Simulation summary

At the r²SCAN+rVV10 level, the reaction H2S(g) → SH* + H* (dissociative adsorption) at two neighbouring rebonded atoms at a step's foot (bare Si and bare Si) on otherwise H-covered Si(001)-2×1 with rebonded SB steps (4.73 nm² cell) (remark: the saddle may be that of another motion) shows a ZPE contribution to the surface reaction barrier Ea, referenced to the adsorbed reactant of -0.01 eV and a zero-point vibrational energy (ZPVE) correction to the TS energy, relative to the separated reactants of 0.07 eV.